Computed values

1. Wulff-shaped particle of cubic P-43m HfO2, bare, from bulk and surface energies alone: one-shot HSE06 on r²SCAN+rVV10 orbitals and geometries (remark: the same calculation in r2SCAN+rVV10 missed its lab check; rests on films that keep their phase only while their symmetry is held; rough under about 2 nm) equivalent sphere diameter below which it is more stable than the monoclinic (P21/c) phase (at that phase's density) 0.94 nm
2. a Wulff-shaped particle of cubic P-43m ZrO2, bare, from bulk and surface energies alone: PBEsol on r²SCAN+rVV10 geometries (remark: the same calculation in r2SCAN+rVV10 missed its lab check; rests on films that keep their phase only while their symmetry is held; rough under about 2 nm) equivalent sphere diameter below which it is more stable than the monoclinic (P21/c) phase (at that phase's density) 0.72 nm